Q: What does r²SCAN+rVV10 give for a surface F atom (bonded to 2 Hf; 1.4 Å below the adsorbate-free surface's top heavy atom) beside intact adsorbed Hf(NEtMe)4 on fluorinated monoclinic HfO2(-111) with a surface F density of 18.3 × 10¹⁴ cm⁻² (coverage 0.76 per nm²) (remark: the surface is metastable, as it has a lower form; a bond of the surface opens)?
A: The shortest bond length F-Hf is 2.04 Å and the longest bond length F-Hf is 2.16 Å.